Simulation summary

According to PET-OMat-S (machine-learned potential), a RhPb2(101) slab (I4/mcm, no. 140) (11.0-Å-thick slab) has an E_surf of 0.53 J/m².
According to PET-MAD-S 1.6 (machine-learned potential), a rock-salt scandium monophosphide(001) slab (5.3-Å-thick slab) has an E_surf of 0.86 J/m².
At the SCAN level, a Ga2AlAsSb2(100) slab (Imm2, no. 44) (4.3-Å-thick slab) (remark: doubtful: it includes the strain energy of another functional's geometry) shows an E_surf of 0.54 J/m².
According to SevenNet-0 (machine-learned potential), a NaLuO2(001) slab (I4_1/amd, no. 141) (10.1-Å-thick slab) has an E_surf of 0.80 J/m².